First-principles data

Within SevenNet-l3i5 (machine-learned potential), Sc2TaNbO8 (space group P2) is found to have a shear modulus (Hill average) of 63.95 GPa, a Young's modulus (Hill average) of 170.4 GPa, a highest zone-centre vibration of the computed cell of 793.5 cm⁻¹, a Poisson's ratio (Hill average) of 0.332, a longitudinal speed of sound in a polycrystal of 6.711 km/s and a transverse speed of sound in a polycrystal of 3.364 km/s.
Within PBE, cubic SnGe (space group #216) is found to have a volume of 30.2 Å³ per atom.
Within PBE, the (100) surface of TiPdSi2 (space group Pmn21) (3.9 Å film) is found to have a work function of 4.46 eV.
Within PET-OMAD-S (machine-learned potential), TiMoC (space group I-4m2) is found to have a volume of 12.6 Å³ per atom.
rhombohedral BaHgO2 (11-20) (space group #166) (t_film = 4.2 Å) was studied in PBE0@PBE, where its ionization potential equals 6.33 eV.
Within r2SCAN, orthorhombic Ga2AlSb3 (space group #44) is found to have a lattice constant a of 4.354 Å, a lattice constant b of 13.05 Å, a lattice constant c of 6.144 Å, a density of 5.058 g/cm³, a mean distance to the nearest neighbour of 2.659 Å and a shortest distance between two atoms of 2.656 Å.
Within PBE, monoclinic In2Al2AsPSb2 (space group #6) is found to have a shear modulus (Hill average) of 26.57 GPa, a Young's modulus (Hill average) of 67.75 GPa, a highest zone-centre vibration of the computed cell of 333.0 cm⁻¹, an energy of mixing from InAlAsSb and InAlPSb in the Pm structure of 7.610 meV/atom, a Poisson's ratio (Hill average) of 0.275 and a Vickers hardness (empirical estimate) of 4.013 GPa.
fluorite CdF2 (110) (t_film = 11.2 Å) was studied in HSE06@PBE, where its computed band gap equals 5.17 eV. In experiments on bulk CdF2 (Fm-3m), the band gap is 8.0 eV (approximate).
Within r2SCAN, hexagonal Y2Sc2Si3 (11-20) (space group #187) (t_film = 7.1 Å) is found to have a density of states within about 0.2 eV of the Fermi level of 0.724 states/eV per atom.
Within r2SCAN, orthorhombic Ga2AlAsSb2 (space group #36) is found to have an energy of formation of -0.28 eV per atom.
Within PBEsol, PbSn3O8 (space group Cmmm) is found to have a lattice constant a of 6.815 Å, a lattice constant b of 6.835 Å and a lattice constant c of 6.531 Å.
A neutral Al vacancy (site 4 of 4) in WPt6Al6 (space group Cm) (26-atom cell) was studied in PBE, where its density of states within about 0.4 eV of the Fermi level equals 0.412 states/eV per atom.
Within PBE, wurtzite CdSe (10-10) (t_film = 11.4 Å) is found to have a surface energy of 0.24 J/m².
tetragonal NbWCr2N2 (100) (space group #129) (t_film = 6.0 Å) was studied in PBE (remark: doubtful), where its surface energy equals 2.79 J/m².
Within HSE06, trigonal MgZn2Te3 (space group #156) is found to have a computed smallest direct gap of 2.099 eV.
A neutral aluminum antisite on the phosphorus site (Al_{P}) (site 7 of 8) in monoclinic In3Al5P8 (space group #8) (simulation box of 32 atoms) was studied in PBEsol, where its mean outward shift of the defect site's first shell of neighbours equals 0.148 Å and its largest shift of a host atom equals 0.190 Å.